Formula	Space group	System	Theory	Result
VGe$_2$Sb	P3m1, #156	at p = 4 GPa	r²SCAN+D3(BJ)	calculated energy band gap 0.00 eV
MnFe4Pt2Ni3	Pm	-1% uniaxial strain along [010]	PBE	volume per atom 12.6 Å³ per atom